First-principles data

With DD-RSH-CAM, we obtain for trigonal Ba1 Pb2 Te3 [P-3m1] a theoretical electronic band gap of 1.7 eV.
With r2SCAN+D3(BJ), we obtain for HfZrS4 [P2/m] (-0.8% biaxial strain in the (001) plane) an E_strained − E_unstrained of 1.013 meV atom⁻¹ and an avg. in-plane stress (+ = tension) of -0.815 GPa.
Calculations on orthorhombic Ag1 K3 O2 Rb2 Te1 [Pmm2] (biaxial ε_∥ = +3%, (100) plane) with r2SCAN meta-GGA yield an E_strained − E_unstrained of 8.519 meV atom⁻¹ and an avg. in-plane stress (+ = tension) of 1.340 GPa.
With DFT (PBEsol), we obtain for rhombohedral Cd3 Mg2 S1 Se4 [R3m] (biaxial ε_∥ = -1.5%, (0001) plane) a theoretical electronic band gap of 1.0 eV.